At the HSE06-D3(BJ)//r²SCAN+rVV10 level, the etch step (*O)SiF3 + HCl(g) → *OH + SiClF3(g) (HCl breaking the last Si-O back bond; once the site has reacted with 2 HF) on amorphous SiO2 with 4.1 OH per nm² (at a site where one Si atom starts bonded to F at 1.56, F at 1.57, F at 1.57, O at 1.60 Å, 1.45 nm² cell) (remark: not checked against measurements; one patch of a glass that a learned potential made; one site of one small amorphous model; the surface is metastable, as it has a lower form) shows a ΔE$_{ads}$ before reaction (negative if bound) of -0.40 eV, a reaction energy from the separated reactants to the separated products of 0.48 eV, an energy of the separated products relative to the separated reactants, at the most favourable site found of 0.33 eV and a reaction energy before product desorption, relative to the separated reactants of 0.08 eV. At the RPBE//r²SCAN+rVV10 level, the reaction SiH3CH3(g) → SiH2CH3* + H* (dissociative adsorption) at the two atoms of the upper terrace's last dimer (bare Si and bare Si) on otherwise H-covered Si(001)-2×1 with rebonded SB steps (4.73 nm² cell) (remark: not checked against measurements) shows an adsorption energy of the reactant before it reacts (negative values mean binding) of 0.06 eV and a reaction energy from separated reactants to product of -1.77 eV. According to r²SCAN+rVV10, the reaction AsH3(g) → AsH2* + H* (dissociative adsorption) at the two atoms of one dimer (bare Si and bare Si) on clean Si(001)-(2×1) with one Ge substituted at the closest like top-layer site that is not bonded to the reaction site (2.36 nm² cell) (remark: not checked against measurements) has an adsorption energy of the reactant before it reacts (negative values mean binding) of -0.99 eV and a reaction energy from separated reactants to product of -2.50 eV. At the rev-vdW-DF2//r²SCAN+rVV10 level, the reaction GeCl4(g) → GeCl3* + Cl* (dissociative adsorption; the two halves go to facing atoms of two dimer rows) at whichever two nearby dimer atoms give the lowest path (bare Ge and bare Ge) on clean Ge(001)-(2×1) (2.56 nm² cell) (remark: not checked against measurements) shows an adsorption energy of the reactant before it reacts (negative values mean binding) of -0.43 eV, a reaction energy from separated reactants to product of -1.94 eV and an energy change from the separated reactants to the product, at the best site located of -2.24 eV. According to RPBE//r²SCAN+rVV10, the reaction N-GaMe2* + NH3 → N-GaMe(NH2)* + CH4 (co-reactant's ligand exchange; following N-H* + GaMe3 → N-GaMe2* + CH4; the grafted Ga is bonded to one N and one NH2 of the surface) on β-Si3N4(0001) with 6.0 NH2 and 6.0 NH per nm² (1.50 nm² cell) (remark: not checked against measurements) has an adsorption energy of the reactant before it reacts (negative values mean binding) of -0.11 eV, a reaction energy from separated reactants to separated products of -0.57 eV, a best-site reaction energy including product desorption, from separated reactants to separated products (best of the sites found) of -0.81 eV, a reaction energy ΔE, separated reactants → adsorbed products (before desorption) of -0.48 eV and an energy needed to release the adsorbed product into the gas phase of -0.08 eV. At the rev-vdW-DF2//r²SCAN+rVV10 level, the reaction NH2(g) + H* → NH3(g) (abstraction by a radical) at a surface Al atom on H-precovered AlN(0001) (H on three top atoms in four, 1.00 nm² cell) (remark: not checked against measurements) shows an adsorption energy of the reactant before it reacts (negative values mean binding) of -2.50 eV, a reaction energy from separated reactants to separated products of -1.25 eV, a reaction energy ΔE, separated reactants → adsorbed products (before desorption) of -3.68 eV and an energy needed to release the adsorbed product into the gas phase of 2.43 eV. According to HSE06-D3(BJ)//r²SCAN+rVV10, the reaction MoO2Cl2 → MoO2Cl* + Cl* (dissociative adsorption) on bare rutile TiO2(110) (1.15 nm² cell) (remark: not checked against measurements; sensitive to the slab's thickness) has an adsorption energy of the reactant before it reacts (negative values mean binding) of -1.69 eV, a reaction energy from separated reactants to product of -2.26 eV and an energy change from the separated reactants to the product, at the best site located of -2.64 eV. At the RPBE//r²SCAN+rVV10 level, the ligand transfer F* + SnCl4 → Cl* + SnFCl3, which hands Cl to a top Al atom (originally bonded to 2 O and 2 F) on amorphous Al$_2$O$_3$ film surface carrying 7.2 fluorine atoms per nm² (1.11 nm² cell) (remark: not checked against measurements; one patch of a glass that a learned potential made; the surface is metastable, as it has a lower form) shows a ΔE$_{ads}$ before reaction (negative if bound) of 0.72 eV, a reaction energy from the separated reactants to the separated products of 0.59 eV, a reaction energy before product desorption, relative to the separated reactants of 0.48 eV and an energy of the desorbed gaseous product relative to its adsorbed state of 0.11 eV. According to rev-vdW-DF2//r²SCAN+rVV10, the reaction CH3(g) + H* → CH4(g) (abstraction by a radical) at a surface C atom on H-covered diamond(001)-2×1 (1.01 nm² cell) (remark: not checked against measurements) has an adsorption energy of the reactant before it reacts (negative values mean binding) of -0.12 eV, a reaction energy from separated reactants to separated products of -0.14 eV, a reaction energy ΔE, separated reactants → adsorbed products (before desorption) of -0.28 eV and an energy needed to release the adsorbed product into the gas phase of 0.14 eV. According to r²SCAN+rVV10, the ligand transfer F* + Si(CH3)4 → CH3* + SiF(CH3)3, which hands CH3 to a top Ga atom (originally bonded to 5 F) on GaF$_3$(01$\bar{1}$2) at its fivefold site (2.01 nm² cell) (remark: not checked against measurements) has a ΔE$_{ads}$ before reaction (negative if bound) of -1.10 eV, a reaction energy from the separated reactants to the separated products of -0.08 eV, a reaction energy before product desorption, relative to the separated reactants of -1.63 eV and an energy of the desorbed gaseous product relative to its adsorbed state of 1.55 eV. At the r²SCAN+rVV10 level, the etch step HCl(g) → Cl (on 1 Hf) + H (on 1 O) (HCl splitting its H-Cl bond, starting over Hf and O) on hydroxylated m-HfO$_2$($\bar{1}$11) with 2.3 terminal OH and 2.3 μ-OH per nm² (1.31 nm² cell) (remark: not checked against measurements) shows a ΔE$_{ads}$ before reaction (negative if bound) of -0.61 eV and a reaction energy relative to the separated reactants of -1.68 eV. According to r²SCAN+rVV10, the reaction AlCl3(g) → AlCl2* + Cl* (dissociative adsorption) at two neighbouring top atoms (bare C and bare C) on otherwise H-covered 4H-SiC(000-1) (0.98 nm² cell) (remark: not checked against measurements) has an adsorption energy of the reactant before it reacts (negative values mean binding) of -3.08 eV.